Compound  Symmetry  System  Theory  Remark  Result
YIrP2  I-4m2  -  PET-OMat-S (machine-learned potential)  -  volume 18 Å³/atom
ordered Al0.8Ga0.2N  Immm, #71  -  DFT-PBEsol  -  transverse speed of sound in a polycrystal 6.550 km/s; elastic Debye temperature 1053 K
Sc2SeTe2  R-3m  -  rVV10  -  theoretical smallest direct gap 0.950 eV
SrCsSb  P4/nmm, #129  -  DFT-PBEsol  without LO-TO splitting  top optical phonon 136 cm-1
In2K3I5  C2/m, #12  -  DFT-HSE06  -  mean distance from the K site to its 6 nearest neighbours 3.562 Å
Cd4SbAsBr2  I-4, #82  -  DFT-PBEsol  -  hole mass (harmonic mean over directions) 0.789 m_e; shear modulus (Hill average) 8.23 GPa; Young's modulus (Hill average) 22.73 GPa; elastic constant C11 34.68 GPa; elastic constant C12 29.25 GPa
Ru3Nb  P6_3/mmc, #194  in the unit cell of VRu3  DFT (LDA)  -  density of states within about 0.2 eV of the Fermi level 1.181 states/eV per atom
Ca4Sr2TeSe4S  C2, #5  -  PET-MAD-S 1.6 (machine-learned potential)  -  volume 28 Å³/atom